Computed values

PbIn6Hf(BO3)8 in R-3, neutral O vacancy, O-rich by r2SCAN → formation enthalpy 5.07 eV
orthorhombic tantalum carbide Ta15C14 in #71, (130) slab by r2SCAN → work function φ 3.56 eV
rhombohedral neodymia (Nd2O3) in #148 by r2SCAN → enthalpy of formation -3.59 eV atom⁻¹ [observed: Nd2O3 (P-3m1): formation enthalpy = -442 kcal/mol (298 K)]
schafarzikite-type MnSb2O4, Va_O× by r2SCAN+U → M_tot(with vacancy) − M_tot(pristine) 0.00 μB
triclinic Cu3Cd2Zn2Al3Te8Se2 in #1, H_i by the study of a defect (r2SCAN, against HSE06's band edges) → ΔHf of the defect at EF = E_VBM + Eg/2 in its most favorable growth limit 1.45 eV
monoclinic ZnBe4Se4S in #4 by r2SCAN+rVV10 → enthalpy of formation -0.95 eV atom⁻¹
Ca2SeS in R3m by r2SCAN+rVV10 → atomic volume 24.4 Å³ per atom
Mg2Ni2Ta2O9 in Pbcn, (100) surface by r2SCAN+U → IP 5.92 eV
cubic titanium molybdenum nitride Ti7MoN8 in #225 by r2SCAN → crystal elongation from the Wulff construction 1, ECS flatness 1, weighted surface energy of the Wulff shape 1.42 J/m^2, ΔEf (5 nm particle) -1.613 eV atom⁻¹
tetragonal Tl4Sr8PdNb11O39F in #75 by r2SCANh → calculated band gap including spin-orbit coupling 2.34 eV, crystal density 5.90 g/cm^3, signed distance to the hull of all other phases (positive above) 22 meV per atom
tetragonal TiSbTe in #129, (111) slab by r2SCAN → work function φ 4.25 eV
orthorhombic Ge2Ir3O10 in #65 by r2SCAN → net magnetic moment μ 0.00 μB/atom